First-principles data

1. Ruddlesden–Popper Sr3Ti2O7 (I4/mmm), neutral O vacancy: r2SCAN vacancy-induced Δμ_tot 0.00 μB
2. Ta4N5 (I4/m), Va_N^{×}: r2SCAN vacancy-induced Δμ_tot 0.00 μB
3. ordered chalcopyrite SnZnP2, Va_Zn^{×}: r²SCAN+rVV10 vacancy-induced Δμ_tot 0.00 μB
4. Cs8In2O7 (P21/c), neutral O vacancy: r2SCAN vacancy-induced Δμ_tot 0.00 μB
5. InAgSeS (I212121), Va_In^{×}: r²SCAN+rVV10 vacancy-induced Δμ_tot 0.00 μB
6. chalcopyrite ZnGeP2 (I-42d), Va_Zn^{×}: r²SCAN+rVV10 vacancy-induced Δμ_tot 0.00 μB
7. IrBiO4 (P21/c), Va_O^{×}: r2SCAN vacancy-induced Δμ_tot 1.18 μB
8. GaInAg2Se4 (I-4), Va_Ag^{×}: r2SCAN vacancy-induced Δμ_tot 0.00 μB